Simulation summary

We ran r2SCAN meta-GGA on Ba2GaSn2 in Amm2 and found that its average Bader volume per Ba atom is 30.1 Å^3, its average Bader volume per Ga atom is 28.1 Å^3 and its average Bader volume per Sn atom is 42.0 Å^3.
We ran r2SCAN+rVV10 on triclinic C20H20MnN6O10 in P-1, no. 2 and found that its average Bader volume per Mn atom is 10.1 Å^3, its average Bader volume per C atom is 9.9 Å^3, its average Bader volume per O atom is 16.3 Å^3, its average Bader volume per N atom is 11.9 Å^3 and its average Bader volume per H atom is 4.5 Å^3.